Calculated properties

coincidence interface of Mo(110) with N-terminated WC-type TaN(0001), 15:14 surface unit cells, twist angle 0.4°, in-plane strain in TaN of 1.4% and -0.7% / r²SCAN (remark: an idealized interface) / lowest formation energy of an interfacial Mo vacancy (against bulk Mo): 1.92 eV / lowest formation energy of an interfacial Mo interstitial (against bulk Mo): 1.72 eV
coincidence interface of Mo(110) with Ru(0001), near-coincidence match 15:16, rotated through 24.7°, Ru layer strained in plane by 3% and 0.9% / r²SCAN (remark: an idealized interface) / lowest formation energy of an interfacial Mo vacancy (against bulk Mo): 1.98 eV / lowest formation energy of an interfacial Mo interstitial (against bulk Mo): 3.71 eV
coincidence interface of Mo(110) with bcc Ta(110), near-coincidence match 9:8, rotated through 19.5°, Ta layer strained in plane by 1.1% and 1.1% / r²SCAN (remark: an idealized interface; a lower structure may exist; an atom of the conductor has entered the other material) / lowest formation energy of an interfacial Mo vacancy (against bulk Mo): 1.02 eV